Computed values

With r²SCAN, we obtain for a Zn atom (with a share of the trapped electrons; neighbours O at 1.96, 1.97 and 1.97 Å; nearest metal In at 2.73 Å; 2.45 Å from the defect) at interstitial H (charge -1; as a hydroxyl; nearest metals Zn at 2.4 Å, Zn at 2.6 Å, In at 2.8 Å, In at 2.8 Å and In at 2.9 Å) in amorphous-phase InGaZnO4 (remark: not checked against measurements; a learned potential made the glass; it may ionize in a larger cell; metals trap two of the electrons, and in HSE06 such forms are almost never as stable as charge +1; without the cell's charged background, about 0.2 eV higher per unit of positive charge; with the core hole its sign may differ) a ΔEB(Zn 1s, initial state) with respect to the pristine-film Zn average of 0.38 eV and an initial-state contribution to the Zn 1s binding energy shift, referenced to the same atom with no defect present of 0.74 eV.